the reaction CH2CNH* → CH2CN* + H* on Si-terminated IrSi(011) (axes b < a < c)
functional: RPBE//rev-vdW-DF2
transition-state energy relative to the adsorbed reactant: 1.70 eV
apparent activation energy relative to the gas-phase reactant: 0.06 eV

one W atom on a free-standing h-BN sheet, one layer thick, with a 21.8° grain boundary built from 5-7 dislocation cores with N-N bonds
functional: rev-vdW-DF2 on r²SCAN+rVV10 geometries
remark: the same calculation in r2SCAN+rVV10 missed its lab check
binding energy at the most stable site, relative to the free atom (positive = bound): 3.51 eV
energy relative to an adatom on the pristine sheet at its deepest site: -3.16 eV

bare Mo(110) surface, Cl atom (bonded to 3 Mo of the surface; one of 2 alike) of reacted TiCl4 (split into Cl2Ti (on Mo) and 2 × Cl (on Mo)), adsorption density 0.89 nm⁻²
functional: PBEsol ΔSCF on r²SCAN+rVV10 geometries
remark: not checked against measurements; other products may be lower
ΔE_B(Cl 2p3/2) relative to Ti-bonded Cl in TiCl4 gas with the surface's pre-adsorption work function added: -1.77 eV

GaN(10-10) surface with one terminal Ga-F bond per top-layer Ga and one terminal N-H bond per top-layer N, etch step *NH + HBr(g) → Br (on 1 Ga) + *NH-H (HBr splitting its H-Br bond), supercell cross-section 0.99 nm²
functional: r²SCAN+rVV10
remark: charges from the smooth valence density
total Bader charge of the gas-derived atoms at the transition state: -0.07 e
Bader charge summed over all atoms from the incoming gas in the adsorbed-product configuration: -0.02 e

N in place of O at the 180° domain wall on (010) in polar orthorhombic (Pca21) HfO2, with the tetragonal pattern reversed and the polar layers in register, which is locally Pbca, at +1% biaxial strain across the polar axis, charge -1, defect at (0.25, 0.25, 0.25) of the non-polar parent's cell, 4-fold O site, one defect per 53 Å² of wall, wall moving with oxygen crossing the cation plane
functional: PBEsol on r²SCAN+rVV10 geometries
remark: not checked against measurements
pristine-wall migration barrier for the same area of wall: 0.836 eV

a-SiO2 slab with 4.1 surface OH per nm², MoCl5 adsorbed on a full inhibitor layer of phenylphosphonic acid (bound by PhPO3H2 + OH* → PC6H6O3* + H2O; 3.4 per nm²), less one molecule per cell,, lateral cell area 1.45 nm², under 10 Pa of gas
functional: transition-state theory on rev-vdW-DF2//r²SCAN+rVV10
remark: not checked against measurements; one patch of a glass that a learned potential made; the slab has a lower form; with estimated vibrations
log10 of the equilibrium site occupancy (fraction of sites) by the intact molecule at 400 °C, neglecting reactions: -2.0

P21/c phase of HfO2, in-plane cell vectors of the polar phase's (011) plane scaled by -3% biaxial strain, own orientation of lowest energy
functional: LDA
remark: not checked against measurements
relative energy (polar Pca2_1 film = 0): -93.7 meV per formula unit

gaseous In(NHMe)⁻, doublet, anion of: (methylamido)indium
functional: ωB97X-D3(BJ)
remark: more diffuse functions might bind the anion more
zero-point energy correction: 1.406 eV
min. harmonic vib. freq.: 113 1/cm
maximum harmonic vibrational wavenumber: 3574 1/cm

PtF4 adsorbed on Si-terminated PtSi(011) (axes b < a < c)
functional: rev-vdW-DF2
remark: this method missed its lab check
energy of adsorption (negative = exothermic): -5.53 eV
E_form (ref. Pt(s), HF(g), H2(g)): 0.26 eV

Sn-substituted ZrO2 in the antipolar orthorhombic Pbca structure (3.12% of cation sites) with uncompensated vacancies on 1.56% of the O sublattice, stress-free, Zr31SnO63 SQS supercell, one configuration
functional: PBEsol
remark: not checked against measurements
ΔE relative to the polar Pca2_1 phase: -6.6 meV per formula unit

monoclinic (P21/c) ZrO2 with Y on 12.5% of the cation sites and F on 6.25% of the anion sites, stress-free, one quasi-random Zr28Y4O60F4 cell
functional: HSE06
remark: not checked against measurements
average high-frequency dielectric constant ε_∞: 4.29

isolated neutral Be–I atom pair, lowest potential curve found, separated-atom asymptote set to zero
functional: scalar-relativistic r²SCAN
remark: not checked against measurements
pair potential V(r) at r = 1.6 Å: 1.548 eV
pair potential V(r) at r = 1.8 Å: -1.623 eV
pair potential V(r) at r = 2 Å: -2.838 eV

diamond-cubic germanium, Ga_Ge defect, under the most favourable growth conditions for the dopant, Δμ_Ga = 0 eV and Δμ_Ge = 0 eV relative to the elemental phases
functional: r²SCAN with HSE06 band edges + a hydrogenic model with r²SCAN's band mass
remark: an unsure finite-size correction; not checked against measurements
charge-state 0 formation energy (E_F at the VB maximum): 0.17 eV

O-site N dopant in a-InGaZnO4, O site with d(O–Ga) = 1.89 Å, d(O–Zn) = 1.95 Å, d(O–In) = 2.12 Å in the defect-free cell
functional: HSE06
remark: a learned potential made the glass; not checked against measurements, and a related check on crystals missed; the RPA puts such levels lower in energy; one site in one model; includes a lasting rearrangement of the glass
(1−/1+) thermodynamic transition level below the conduction band edge: 0.92 eV

elementary step AlCl2* + CuCl* → AlCl3* + Cu* on Al-terminated θ-CuAl2(001)
functional: harmonic transition-state theory on rev-vdW-DF2
remark: this method missed its lab check on barriers; the surface itself rearranges; a lower minimum than the products' lies just after the saddle
log10(k_rev/s⁻¹) at 300 °C, per site at unit coverages: 9.3

polar orthorhombic (Pca21) ZrO2 with Y on 3.12% of the cation sites and Nb on 3.12% of the cation sites, zero stress, single Zr30YNbO64 SQS, homogeneous polarization switching via the tetragonal phase
functional: LDA
remark: not checked against measurements
ferroelectric switching barrier: 35.3 meV per formula unit
total energy change on polarization reversal with the dopant configuration frozen: -1.6 meV per formula unit
P_s along c (ΔP/2): 56.3 μC/cm²